With GGA-PBEsol, we obtain for tetragonal SrCa₂AsBr₃ [P4/mmm, No. 123] a volume of 30 Å3/atom.
Calculations on a Ni(Cr) center in trigonal tungsten molybdenum chromium nitride W₂MoCrN₄ [P3̄m1, No. 164] (1 of 4 replaced) with r²SCAN (remark: doubtful) yield a substitution energy E_sub of -1.1 eV.
With GGA-PBE, we obtain for a free-standing 2D crystal of monoclinic WMoS₃Se [Cm, No. 8] (2-layer stack) (remark: doubtful) a VBM depth below vacuum of 5.7 eV.
Calculations on the (112̄0) rhombohedral indium gallium aluminum phosphide In₂Ga₂AlP₅ surface [R3m, No. 160] (7.9 Å thick film) with HSEsol yield a calculated minimum direct band gap of 2.305 eV.
Calculations on monoclinic InGa₂AlAs₂N₂ [Cm, No. 8] with GGA-PBEsol yield a calculated energy gap of 0.0 eV.
With r²SCAN, we obtain for the (112̄0) rhombohedral Co-Ag compound CoAg surface [R3̄m, No. 166] (9.5 Å thick film) a DOS within ~0.2 eV of EF of 0.604 states/eV per atom, a spin polarization near the Fermi level of -57.26 % and a maximum site-projected spin moment of 2.065 μB.
With LAK, we obtain for FeMo2Ni2 [C2/m] (remark: not the ground state; doubtful: it includes the strain energy of another functional's geometry) an energy relative to the composition-weighted average of Fe₃Ni₂ and Mo₃Ni₂ in their C2/m forms of 87.12 meV atom⁻¹.
Calculations on monoclinic Sb₆SSe₄Te₄ [Cm, No. 8] with rVV10 yield a volume of 31 Å3/atom.
Calculations on trigonal Co-Pd-Ag-Sn compound Co₂Pd₂Ag₅Sn₃ [P3m1, No. 156] with GGA-PBE (remark: doubtful: it includes the strain energy of another functional's geometry) yield an energy relative to the composition-weighted average of Co₄Ag₅Sn₃ and Pd₄Ag₅Sn₃ in their P3m1 forms of 2.188 meV atom⁻¹.
Calculations on a neutral S(Se) center (site 1 of 3) in trigonal Pb₆SSe₃Te₂ [P3m1, No. 156] (48-atom supercell, referenced to the pure elements) with SevenNet-0 (machine-learned potential) yield a defect formation enthalpy ΔHf of 0.1 eV.
With GGA-PBEsol, we obtain for tetragonal HfZrGe₂O₈ [I4̄m2, No. 119] (remark: doubtful: it includes the strain energy of another functional's geometry) an E_form of -2.7 eV per atom.
With MACE-MPA-0 (machine-learned potential), we obtain for SnCuO2 [P4mm] (remark: doubtful: it includes the strain energy of another functional's geometry) an E_form of -0.9 eV per atom.
With GGA-PBE, we obtain for HfSiO4 [Pmmm] a crystallographic density Dx of 7.054 g/cc, an average nearest-neighbor distance ⟨dNN⟩ of 1.905 Å, a lattice constant a of 2.976 Å, a b lattice parameter of 6.471 Å, a lattice constant c of 6.614 Å and an average bond length from Hf to its 6 closest atoms of 2.032 Å. As measured, HfSiO4 (zircon type (hafnon), I41/amd) has a density of 6.95 g/cm³ (synthetic).
Calculations on cubic BaSrZrTiO₆ [F4̄3m, No. 216] with r²SCAN (remark: doubtful: it includes the strain energy of another functional's geometry) yield an E_form of -3.5 eV per atom.
With GGA-PBE, we obtain for cubic Ir-Pd compound IrPd₃ [Pm3̄m, No. 221] a crystallographic density Dx of 14.16 g/cc, an average nearest-neighbor distance ⟨dNN⟩ of 2.768 Å, a lattice constant a of 3.914 Å, an average bond length from Pd to its 12 closest atoms of 2.768 Å and an average bond length from Ir to its 12 closest atoms of 2.768 Å.
With LAK, we obtain for the (100) facet of stishovite (SiO₂) [P4₂/mnm, No. 136] (10.5 Å thick film) an EA of 3.5 eV. In experiments on SiO2 (amorphous), the electron affinity is 0.9 eV (298 K).
Calculations on a Bi(Si) center in trigonal Ge₇Si [P3m1, No. 156] (1 of 4 replaced) with rSCAN (remark: doubtful: it includes the strain energy of another functional's geometry) yield a substitution energy E_sub of 1.2 eV.
With r²SCAN, we obtain for Cd substituting for Cu in CaCuP [P63/mmc] (1 in 8) (remark: doubtful) a DOS within ~0.4 eV of EF of 0.206 states/eV per atom.
Calculations on hexagonal TiNbW₂S₄Se₄ [P6̄m2, No. 187] with GFN1-xTB (tight binding) yield a DOS within ~0.4 eV of EF of 0.595 states/eV per atom.
With LDA, we obtain for trigonal Cd₃S₂Se [P3m1, No. 156] (remark: doubtful: it includes the strain energy of another functional's geometry) an E_form of -0.6 eV per atom.
Calculations on a free-standing 2D crystal of trigonal In₂SeS [P3m1, No. 156] (2-layer stack) with revPBE+D3(BJ) yield a calculated minimum direct band gap of 1.306 eV.
Calculations on the (112̄0) rhombohedral cadmium nickel selenide CdNiSe₂ surface [R3m, No. 160] (4.1 Å thick film) with GGA-PBEsol yield a total magnetic moment per atom of 0.2 Bohr magnetons per atom.
Calculations on an O(N) center in hexagonal tantalum molybdenum nitride TaMoN₂ [P6₃/mmc, No. 194] (6.25% O-doped) with r²SCAN (remark: doubtful: the cells may differ in a second way, such as a distortion that only some of them made, so their differences needn't come from the stated change) yield a lattice constant a of 2.905 Å, a lattice constant c of 11.49 Å, an average distance from the dopant site to its 6 nearest neighbors of 2.284 Å and a relative change in volume per atom of 0.503 %.
Calculations on the (101) CuAl2-type Ta₂Ni surface (3.8 Å thick film) with EAM (force field) yield a surface energy γ of 2.3 J/m^2.
Calculations on a neutral Ta(Lu) center (site 1 of 2) in monoclinic lutetium tantalum niobium oxide Lu₂TaNbO₈ [P2, No. 3] (24-atom supercell, referenced to the pure elements) with GGA-PBE yield a defect formation enthalpy ΔHf of 5.0 eV.
Calculations on hexagonal gallium selenide GaSe [P6₃/mmc, No. 194] with GGA-PBEsol (remark: doubtful: it includes the strain energy of another functional's geometry) yield an E_form of -0.4 eV per atom. In the lab, GaSe (phase not stated) shows a formation enthalpy of -145 kJ/mol (single crystal, 298.15 K, combustion and synthesis calorimetry).
With PBE+D3(BJ), we obtain for a sheet of MoSSe [P63mc] (1 layer) an average nearest-neighbor distance ⟨dNN⟩ of 2.447 Å, a geometric thickness (center to center of the outermost atoms) of 3.245 Å and a lattice constant a of 3.217 Å.
Calculations on 4H-Ag [P63/mmc] with GGA-PBEsol yield a DOS within ~0.2 eV of EF of 0.273 states/eV per atom and an average vF of 13.54 10⁵ m/s.
With LDA, we obtain for the (010) monoclinic Be₃ZnSTeSe₂ surface [Cm, No. 8] (3.8 Å thick film) a calculated energy gap of 1.7 eV.
With revPBE, we obtain for B31 NiSi (remark: doubtful: it includes the strain energy of another functional's geometry) an E_form of -0.4 eV per atom. Measurements on NiSi (Pnma) find a formation enthalpy of -20.6 kcal/mol, or -0.447 eV/atom (298 K).
Calculations on the (0001) surface of WSn2 [P6222] (7.5 Å film) with GGA-PBE yield a surface energy γ of 0.9 J/m^2.
Calculations on a Cl(S) center (site 3 of 4) in trigonal indium gallium sulfide InGa₃S₄ [P3m1, No. 156] (1 of 16 replaced) with HSE (remark: doubtful) yield a calculated largest Eg near the Fermi energy of 0.958 eV, a net spin magnetisation per cell of 0.500 μB and a maximum site-projected spin moment of 0.053 μB.